DFT results

With PET-OMat-S (machine-learned potential), we obtain for TaRh [P4/mmm] (remark: without LO-TO splitting) a top optical phonon of 180 cm-1.
Calculations on CaRhCoP₂ [I4̄m2] with PET-OMat-S (machine-learned potential) (remark: without LO-TO splitting) yield a top optical phonon of 351 cm-1.